Relaxed structures from a DFT study of CH3Br adsorbed on Sc/Si-terminated ScSi(010) (axes c < a < b)

They can include metastable forms and reference structures, such as a clean host or a free molecule. Learned potentials proposed many of the starting structures, and made any amorphous part.

A slab (BrCH3Sc32Si32), relaxed in rev-vdW-DF2 with the first 32 atoms held:
69
Lattice="10.8048 0 0 -0.896 10.7675 0 0 0 25" pbc="T T F"
Sc 0.619 0.673 6
Sc 6.022 0.673 6
Sc 3.096 3.365 6
Sc 8.499 3.365 6
Sc 0.171 6.057 6
Sc 5.574 6.057 6
Sc 2.648 8.749 6
Sc 8.051 8.749 6
Si 3.321 0.673 6.562
Si 8.723 0.673 6.562
Si 0.395 3.365 6.562
Si 5.798 3.365 6.562
Si 2.873 6.057 6.562
Si 8.275 6.057 6.562
Si -0.053 8.749 6.562
Si 5.35 8.749 6.562
Si 4.559 2.019 8.182
Si 9.961 2.019 8.182
Si 1.634 4.711 8.182
Si 7.036 4.711 8.182
Si 4.111 7.403 8.182
Si 9.514 7.403 8.182
Si 1.186 10.095 8.182
Si 6.588 10.095 8.182
Sc 1.858 2.019 8.744
Sc 7.26 2.019 8.744
Sc 4.335 4.711 8.744
Sc 9.738 4.711 8.744
Sc 1.41 7.403 8.744
Sc 6.812 7.403 8.744
Sc 3.887 10.095 8.744
Sc 9.289 10.095 8.744
Sc 4.552 2.026 10.935
Sc 9.962 2.018 10.944
Sc 1.635 4.71 10.939
Sc 7.037 4.712 10.942
Sc 4.112 7.403 10.944
Sc 9.518 7.399 10.933
Sc 1.184 10.094 10.942
Sc 6.588 10.095 10.946
Si 1.853 2.017 11.498
Si 7.264 2.026 11.491
Si 4.336 4.716 11.498
Si 9.738 4.706 11.498
Si 1.415 7.403 11.498
Si 6.813 7.4 11.493
Si 3.88 10.09 11.491
Si 9.292 10.094 11.493
Si 5.995 0.697 13.096
Si 8.076 8.726 13.117
Si 0.607 0.669 13.168
Si 3.091 3.369 13.159
Si 8.497 3.355 13.166
Si 0.176 6.052 13.158
Si 5.577 6.069 13.168
Si 2.657 8.751 13.166
Sc 8.695 0.647 13.612
Sc 3.311 0.677 13.575
Sc 0.392 3.36 13.581
Sc 5.793 3.374 13.575
Sc 2.876 6.061 13.581
Sc 8.282 6.053 13.571
Sc -0.049 8.742 13.571
Sc 5.373 8.778 13.611
Br 6.269 10.383 15.901
H 8.084 8.712 16.564
C 7.43 9.307 17.209
H 6.741 8.698 17.8
H 7.973 10.041 17.811

A slab (BrCH3Sc32Si32), relaxed in rev-vdW-DF2 with the first 32 atoms held:
69
Lattice="10.8048 0 0 -0.896 10.7675 0 0 0 25" pbc="T T F"
Sc 0.619 0.673 6
Sc 6.022 0.673 6
Sc 3.096 3.365 6
Sc 8.499 3.365 6
Sc 0.171 6.057 6
Sc 5.574 6.057 6
Sc 2.648 8.749 6
Sc 8.051 8.749 6
Si 3.321 0.673 6.562
Si 8.723 0.673 6.562
Si 0.395 3.365 6.562
Si 5.798 3.365 6.562
Si 2.873 6.057 6.562
Si 8.275 6.057 6.562
Si -0.053 8.749 6.562
Si 5.35 8.749 6.562
Si 4.559 2.019 8.182
Si 9.961 2.019 8.182
Si 1.634 4.711 8.182
Si 7.036 4.711 8.182
Si 4.111 7.403 8.182
Si 9.514 7.403 8.182
Si 1.186 10.095 8.182
Si 6.588 10.095 8.182
Sc 1.858 2.019 8.744
Sc 7.26 2.019 8.744
Sc 4.335 4.711 8.744
Sc 9.738 4.711 8.744
Sc 1.41 7.403 8.744
Sc 6.812 7.403 8.744
Sc 3.887 10.095 8.744
Sc 9.289 10.095 8.744
Sc 4.561 2.021 10.94
Sc 9.96 2.014 10.939
Sc 1.639 4.713 10.939
Sc 7.038 4.712 10.938
Sc 4.111 7.406 10.938
Sc 9.513 7.401 10.938
Sc 1.185 10.093 10.94
Sc 6.585 10.094 10.938
Si 1.859 2.018 11.507
Si 7.261 2.021 11.498
Si 4.336 4.71 11.493
Si 9.741 4.707 11.502
Si 1.409 7.402 11.498
Si 6.812 7.403 11.492
Si 3.885 10.097 11.497
Si 9.29 10.094 11.493
Si 0.619 0.663 13.156
Si 6.022 0.673 13.161
Si 3.107 3.367 13.155
Si 8.496 3.368 13.159
Si 0.168 6.06 13.159
Si 5.573 6.058 13.155
Si 2.648 8.749 13.161
Si 8.05 8.75 13.155
Sc 3.32 0.673 13.578
Sc 8.723 0.67 13.571
Sc 0.399 3.362 13.614
Sc 5.798 3.368 13.575
Sc 2.875 6.057 13.571
Sc 8.271 6.061 13.569
Sc -0.055 8.748 13.575
Sc 5.35 8.748 13.575
Br 0.56 3.235 16.377
H 9.004 4.156 16.564
H 10.227 5.501 16.56
C 9.941 4.534 16.985
H 9.956 4.523 18.078

A slab (BrCH3Sc32Si32), relaxed in rev-vdW-DF2 with the first 32 atoms held:
69
Lattice="10.8048 0 0 -0.896 10.7675 0 0 0 25" pbc="T T F"
Sc 0.619 0.673 6
Sc 6.022 0.673 6
Sc 3.096 3.365 6
Sc 8.499 3.365 6
Sc 0.171 6.057 6
Sc 5.574 6.057 6
Sc 2.648 8.749 6
Sc 8.051 8.749 6
Si 3.321 0.673 6.562
Si 8.723 0.673 6.562
Si 0.395 3.365 6.562
Si 5.798 3.365 6.562
Si 2.873 6.057 6.562
Si 8.275 6.057 6.562
Si -0.053 8.749 6.562
Si 5.35 8.749 6.562
Si 4.559 2.019 8.182
Si 9.961 2.019 8.182
Si 1.634 4.711 8.182
Si 7.036 4.711 8.182
Si 4.111 7.403 8.182
Si 9.514 7.403 8.182
Si 1.186 10.095 8.182
Si 6.588 10.095 8.182
Sc 1.858 2.019 8.744
Sc 7.26 2.019 8.744
Sc 4.335 4.711 8.744
Sc 9.738 4.711 8.744
Sc 1.41 7.403 8.744
Sc 6.812 7.403 8.744
Sc 3.887 10.095 8.744
Sc 9.289 10.095 8.744
Sc 4.561 2.018 10.939
Sc 9.962 2.02 10.942
Sc 1.638 4.707 10.933
Sc 7.037 4.711 10.944
Sc 4.11 7.402 10.942
Sc 9.513 7.403 10.946
Sc 1.186 10.094 10.944
Sc 6.581 10.101 10.935
Si 1.858 2.014 11.498
Si 7.262 2.024 11.498
Si 4.34 4.711 11.498
Si 9.739 4.708 11.493
Si 1.412 7.402 11.493
Si 6.806 7.398 11.491
Si 3.882 10.093 11.498
Si 9.293 10.102 11.491
Si 0.196 6.034 13.117
Si 8.024 8.773 13.096
Si 0.618 0.664 13.166
Si 6.017 0.678 13.159
Si 3.101 3.361 13.159
Si 8.502 3.377 13.168
Si 5.583 6.059 13.166
Si 2.637 8.745 13.168
Sc 3.317 0.669 13.581
Sc 8.718 0.682 13.575
Sc 0.402 3.362 13.571
Sc 5.802 3.369 13.581
Sc 2.877 6.05 13.571
Sc 8.299 6.087 13.611
Sc -0.08 8.723 13.611
Sc 5.341 8.753 13.575
Br 9.2 7.693 15.901
H 0.211 6.022 16.559
C -0.437 6.623 17.206
H 9.682 6.018 17.805
H 0.113 7.358 17.799

A slab (BrCH3Sc32Si32), relaxed in rev-vdW-DF2 with the first 32 atoms held:
69
Lattice="10.8048 0 0 -0.896 10.7675 0 0 0 25" pbc="T T F"
Sc 0.619 0.673 6
Sc 6.022 0.673 6
Sc 3.096 3.365 6
Sc 8.499 3.365 6
Sc 0.171 6.057 6
Sc 5.574 6.057 6
Sc 2.648 8.749 6
Sc 8.051 8.749 6
Si 3.321 0.673 6.562
Si 8.723 0.673 6.562
Si 0.395 3.365 6.562
Si 5.798 3.365 6.562
Si 2.873 6.057 6.562
Si 8.275 6.057 6.562
Si -0.053 8.749 6.562
Si 5.35 8.749 6.562
Si 4.559 2.019 8.182
Si 9.961 2.019 8.182
Si 1.634 4.711 8.182
Si 7.036 4.711 8.182
Si 4.111 7.403 8.182
Si 9.514 7.403 8.182
Si 1.186 10.095 8.182
Si 6.588 10.095 8.182
Sc 1.858 2.019 8.744
Sc 7.26 2.019 8.744
Sc 4.335 4.711 8.744
Sc 9.738 4.711 8.744
Sc 1.41 7.403 8.744
Sc 6.812 7.403 8.744
Sc 3.887 10.095 8.744
Sc 9.289 10.095 8.744
Sc 4.552 2.026 10.935
Sc 9.962 2.018 10.944
Sc 1.635 4.71 10.939
Sc 7.037 4.712 10.942
Sc 4.112 7.403 10.944
Sc 9.518 7.399 10.934
Sc 1.184 10.094 10.942
Sc 6.588 10.095 10.946
Si 1.853 2.017 11.498
Si 7.264 2.026 11.491
Si 4.336 4.716 11.498
Si 9.738 4.706 11.498
Si 1.415 7.403 11.498
Si 6.814 7.401 11.493
Si 3.88 10.09 11.491
Si 9.292 10.094 11.493
Si 5.995 0.698 13.095
Si 8.075 8.726 13.118
Si 0.607 0.669 13.168
Si 3.091 3.37 13.159
Si 8.497 3.356 13.166
Si 0.176 6.053 13.159
Si 5.577 6.069 13.168
Si 2.657 8.751 13.166
Sc 8.695 0.647 13.612
Sc 3.311 0.677 13.575
Sc 0.391 3.361 13.581
Sc 5.793 3.374 13.575
Sc 2.876 6.061 13.581
Sc 8.281 6.054 13.572
Sc -0.049 8.742 13.572
Sc 5.373 8.779 13.612
Br 6.266 10.39 15.9
H 8.079 8.722 16.579
C 7.424 9.323 17.218
H 6.733 8.719 17.812
H 7.967 10.06 17.814

A slab (BrCH3Sc32Si32), relaxed in rev-vdW-DF2 with the first 32 atoms held:
69
Lattice="10.8048 0 0 -0.896 10.7675 0 0 0 25" pbc="T T F"
Sc 0.619 0.673 6
Sc 6.022 0.673 6
Sc 3.096 3.365 6
Sc 8.499 3.365 6
Sc 0.171 6.057 6
Sc 5.574 6.057 6
Sc 2.648 8.749 6
Sc 8.051 8.749 6
Si 3.321 0.673 6.562
Si 8.723 0.673 6.562
Si 0.395 3.365 6.562
Si 5.798 3.365 6.562
Si 2.873 6.057 6.562
Si 8.275 6.057 6.562
Si -0.053 8.749 6.562
Si 5.35 8.749 6.562
Si 4.559 2.019 8.182
Si 9.961 2.019 8.182
Si 1.634 4.711 8.182
Si 7.036 4.711 8.182
Si 4.111 7.403 8.182
Si 9.514 7.403 8.182
Si 1.186 10.095 8.182
Si 6.588 10.095 8.182
Sc 1.858 2.019 8.744
Sc 7.26 2.019 8.744
Sc 4.335 4.711 8.744
Sc 9.738 4.711 8.744
Sc 1.41 7.403 8.744
Sc 6.812 7.403 8.744
Sc 3.887 10.095 8.744
Sc 9.289 10.095 8.744
Sc 4.559 2.019 10.946
Sc 9.96 2.018 10.942
Sc 1.627 4.718 10.935
Sc 7.036 4.71 10.944
Sc 4.112 7.404 10.942
Sc 9.515 7.402 10.939
Sc 1.187 10.095 10.944
Sc 6.592 10.091 10.934
Si 1.851 2.014 11.491
Si 7.262 2.018 11.493
Si 4.339 4.718 11.491
Si 9.732 4.709 11.499
Si 1.411 7.408 11.499
Si 6.813 7.398 11.498
Si 3.888 10.092 11.493
Si 9.294 10.095 11.498
Si 6.046 0.65 13.118
Si 3.07 3.39 13.095
Si 0.628 0.675 13.166
Si 8.487 3.361 13.168
Si 5.572 6.048 13.166
Si 0.166 6.061 13.159
Si 8.055 8.744 13.159
Si 2.651 8.761 13.168
Sc 3.344 0.703 13.611
Sc 8.726 0.667 13.572
Sc 5.77 3.339 13.611
Sc 0.386 3.369 13.575
Sc 2.868 6.066 13.575
Sc 8.271 6.053 13.581
Sc 5.356 8.745 13.571
Sc -0.049 8.753 13.581
Br 4.236 2.312 15.9
H 6.038 0.63 16.569
C 5.394 1.239 17.212
H 4.703 0.643 17.813
H 5.949 1.973 17.802
